PdTa (P4/mmm), neutral Pd-site vacancy (V(Pd)), 32-atom cell; r2SCAN; average outward relaxation of the first-neighbor shell around the defect: -0.027 angstrom; largest atomic shift in the host crystal: 0.042 angstrom
AuLa2Si2Zn (P-6m2), neutral La-site vacancy (V(La)), 24-atom cell, from the pure elements; r2SCAN; formation energy E_f: 3.93 eV
(10-11)-oriented Ru7Ta6 surface (R-3m), 4.4 Å film; HSE06; E_vac − EF: 4.11 eV
Cs2NiPt2Se4 (Fmmm), neutral Cs-site vacancy (V(Cs)), 36-atom cell, from the pure elements; PET-OMat-S (machine-learned potential); formation energy E_f: 2.09 eV
Cd4S5SeZn2 (P1); PBEsol; E_f: -0.68 eV per atom
Ta5W4Al (P4/mmm), (101) surface, 9.6 Å film; optB88-vdW (remark: doubtful: it includes the strain energy of another functional's geometry); E_surf: 3.31 J m-2
(110)-oriented Hf5Zn3 surface (P4/mmm), 6.8 Å film; PBEsol; density of states within about 0.2 eV of the Fermi energy: 0.985 states/eV per atom
LiC2HO2 (P-1), (110) surface, 8.9 Å film; HSE06; E_surf: 0.15 J m-2
HfZr3Co4Ni4In4 (P-43m); HSE12s; magnetic moment per atom: 0.50 μ_B/atom
Al2Ba2CaP4 (P-1), Sc replacing Ca (Sc(Ca)), 1 in 4; N12; ΔE_sub: -0.28 eV
disilver carbonate (P2_1/m), Mo replacing Ag (Mo(Ag)), 1 in 12; r2SCAN (remark: doubtful); largest local magnetic moment (spin contribution): 2.409 μ_B
C2N4Si (Pn-3m); PBEsol; photon energy at which the absorption coefficient reaches 10 μm⁻¹: 4.353 eV; reflectivity at 589 nm: 7.959 %; refractive index n (λ = 589 nm): 1.786; optical constant k at λ = 589 nm: 0.000; refractive index n (λ = 193 nm): 1.128; optical constant k at λ = 193 nm: 1.137